{"formula": "PbTiO2Te", "sg": "Pmm2", "xc": "LDA", "theoretical Eg [eV]": 0.00}